Computed values

crystal & space group & method & E$_{form}$ [eV atom⁻¹] \\
\hline
Ba2AuO3 & Cmcm & r²SCAN & -2.10 \\
BaCoAgP & P4/nmm & r²SCAN & -0.60 \\
La$_2$Mo$_2$Ge$_2$C & C2/m, #12 & r²SCAN & -0.57 \\
ErZnTl & P6$_3$/mmc, #194 & r²SCAN & -0.37 \\
Sr$_3$Pd$_3$Cu & C2/m, #12 & r²SCAN & -0.49 \\
Y$_2$ZnAl$_2$ & C2/m, #12 & r²SCAN & -0.50 \\
C$_{15}$H$_{13}$BrN$_2$O & P2$_1$, #4 & r2SCAN+rVV10 & -0.07 \\
Sc$_4$ZnGa$_3$ & R$\bar{3}$m, #166 & r²SCAN & -0.60 \\
Ba$_2$Pt$_6$ZnSi & R$\bar{3}$m, #166 & r²SCAN & -0.80 \\
PrNi2In & Pmma & r²SCAN & -0.41 \\
Fr2Au2S3 & C2/c & r2SCAN+rVV10 & -0.75 \\
Sc$_4$AsPSe$_2$ & P2/m, #10 & r²SCAN & -1.80 \\
RbSi$_2$BO$_6$ & P2$_1$2$_1$2$_1$, #19 & r²SCAN & -2.84 \\
LaCo$_3$Cu$_2$ & P6/mmm, #191 & r²SCAN & -0.04 \\
Hf$_2$IrZn & P2$_1$/m, #11 & r²SCAN & -0.69 \\
ZrTiRh4Zn2 & P4/mmm & r²SCAN & -0.84 \\